First-principles data

| formula | space group | system | method | remark | defect formation energy [eV] |
|---|---|---|---|---|---|
| Zr7C2N5 | P-1, triclinic | neutral Vac_N center (site 1 of 3), vs. pure elements, 28 atoms/cell | optB88-vdW | doubtful: it includes the strain energy of another functional's geometry | 3.98 |